Simulation summary

According to LDA, 12.5 cat.% Y + 6.25 cat.% Ti co-doped tetragonal ZrO₂ (P42/nmc) with compensating O vacancies on 3.12% of O sites (0 GPa, Zr₂₆Y₄Ti₂O₆₂ quasirandom supercell, single configuration) (remark: not checked against measurements) has a short lattice constant of the pseudocubic cell of 5.044 angstrom, a median of the three pseudocubic lattice parameters of 5.071 angstrom and a longest edge of the pseudocubic cell of 5.075 angstrom.
According to PBEsol, polar orthorhombic Hf₀.₅Zr₀.₅O₂ (space group 29) with cation-site La at 6.25% and compensating O vacancies on 1.56% of the O sublattice (biaxially strained (+1%) (111) film, one Hf₁₅Zr₁₅La₂O₆₃ special quasi-random supercell, monodomain state, direction 1 the long axis and direction 3 the polar axis, with P measured from fluorite) (remark: not checked against measurements) has a C11 of 315 GPa, a C22 of 346 GPa, a C33 of 347 GPa, a C23 of 116 GPa, a C13 of 97 GPa and a C12 of 120 GPa.
According to DD-RSH-CAM, Ca on Mo's site in 2H-MoS2 in P63/mmc has a dNN(Ca–S) at q = 0 of 2.58 angstrom, a Ca off-site displacement, q = 0 of 0.00 angstrom, a dNN(Ca–S) at q = -1 of 2.58 angstrom and a Ca off-site displacement, q = -1 of 0.02 angstrom.
According to r²SCAN+rVV10, an antiparallel bilayer of HfS2 sliding from AbC AcB to AbC BaC stacking (at -2% biaxial strain, sites lettered from the bottom, anions in capitals) (remark: not checked against measurements) has a lattice parameter fixed to that of the isolated monolayer at the same strain of 3.555 angstrom, a change in the electrostatic potential rise from the vacuum below to the vacuum above of -97.1 mV, a switchable 2D sheet polarization (half the size of the change in dipole per area normal to the plane) of 0.430 pC/m, an interlayer cohesive energy of 17.06 meV/Å², an interlayer slip barrier of 11.32 meV per unit cell and a lateral sliding barrier divided by the in-plane cell area of 1.034 meV/Å².
According to r2SCAN, Si substituting for Al at the coincidence interface of RuAl(110) with N-terminated TiN(111) (one solute atom per 1.64 nm², matched at 13:21 surface cells, rotated by 11.3°, TiN strained by 1.7% and -1.2%) (remark: this method missed its lab check; an idealized interface, with no sites tried inside the TiN; the host has moments that may be an artifact) has a Rice-Wang change in cleavage work per impurity atom (negative when embrittling), impurity left on the RuAl side of the cleaved interface of -0.12 eV and a change in interfacial work of separation ΔW_sep per area, solute on the RuAl side after fracture of -0.01 J m-2.
At the r²SCAN+rVV10 level, CH₄ adsorbed at a hydroxylated β-Ga₂O₃(010) surface with 5.8 singly coordinated and 5.8 bridging OH per nm² (molecular adsorption, coverage 0.73 nm⁻²) (remark: not checked against measurements) shows an adsorption energy E_ads (negative = exothermic) of -0.25 eV.
According to transition-state theory on r²SCAN+rVV10, the reaction O-H* + Si(nPr)Cl3 → O-Si(nPr)Cl2* + HCl (Si(nPr)Cl3 = trichloro(propyl)silane) on methylated amorphous SiO₂ with 2.8 Si-CH₃/nm² and 1.4 OH/nm² (model of SiOCH) (surface cell area 1.45 nm², p = 10 Pa) (remark: this method missed its lab check on sticking probabilities; one patch of a glass that a learned potential made; the slab may have a lower form) has an Arrhenius activation energy of the reaction from the adsorbed state at 250 °C of 1.06 eV, a lg(A/s⁻¹) for the forward reaction of the adsorbed reactant, T = 250 °C of 11.0, a base-10 logarithm of the unimolecular rate constant from the adsorbed state in s⁻¹ at 250 °C of 0.8, a lg(k_rev/s⁻¹), T = 250 °C of -2.2 and a log10 of the reaction probability per surface collision at 250 °C of -11.5.
According to DD-PBE0 on HSE06 geometries, a carbon–hydrogen defect pair (C_Si–Hᵢ) in β-Si₃N₄ (charge 0, spin 1/2, about Cs symmetry, nucleus: Si with 4 N at 1.73 Å, 4.87 Å from the atom with the most spin, mean of 2 alike) (remark: this charge is never the stable one; the isotropic part lacks core polarization) has a ²⁹Si isotropic hyperfine coupling constant of -3.10 MHz and a ²⁹Si anisotropic HFCC A_aniso (A∥ = A_iso + 2A_aniso) of -0.27 MHz.
At the LAK level, interstitial O in a heterostructure of monoclinic HfO₂(010) between Pt(111) electrodes (1.9 Å from the terminating plane of the electrode at interface 1, density per area 9.4×10¹³ cm⁻²) (remark: one site in one model; run without spin; not checked against measurements) shows a defect formation energy at the electrode Fermi level, referenced to O₂ molecules of -2.29 eV.
According to HSE06 on r²SCAN geometries, Si-site-doped SiGe (F-43m) with 7.3×10²⁰ N atoms per cm³ (3.12% of that sublattice) (periodically doped ordered alloy, neutral impurities, r2SCAN cell parameters from before doping, excluding SOC) (remark: not checked against measurements) has a change in VBM energy due to doping, with the host atom cores as reference of -0.052 eV, a VBM spectral weight of 94 %, a percentage contribution of nitrogen to the valence band maximum (VBM) of 1.7 %, a shift of the conduction band minimum on doping, referenced to the host atomic cores of 0.043 eV, a spectral weight retained by the conduction band edge of 67 % and a N-projected weight of the conduction-band edge of 2.3 %.
According to r2SCAN, wz-AlN with a cation-site Sc concentration of 16.7% (film orientation (0001), +3% biaxial strain, Al₄₀Sc₈N₄₈ simulation cell, one quasi-random structure) (remark: not checked against measurements) has a longitudinal acoustic velocity along c (open circuit) of 9.29 km s⁻¹.
At the LAK on r²SCAN geometries level, an In atom (neighbours O at 2.11, 2.15, 2.17, 2.17, 2.21 and 2.34 Å; nearest metal Zn at 3.06 Å; 5.49 Å from the defect) at an O vacancy holding one H (charge 0; as H on metal; the missing O was bonded to 1 In and 3 Zn; nearest metals In at 1.6 Å, Zn at 2.2 Å, Zn at 2.3 Å, Zn at 3.0 Å and In at 3.2 Å) in InGaZnO₄ in the amorphous state (remark: not checked against measurements; a learned potential made the glass; it may ionize in a larger cell; the isotropic part lacks core polarization; this form is never the stable one in HSE06) shows a ¹¹⁵In Fermi contact hyperfine coupling of 175 MHz, a smallest-magnitude principal value of the ¹¹⁵In hyperfine tensor of 171 MHz, a principal hyperfine parameter Aii of ¹¹⁵In (second largest in magnitude) of 171 MHz and a ¹¹⁵In A-tensor principal value (largest by absolute value) of 184 MHz.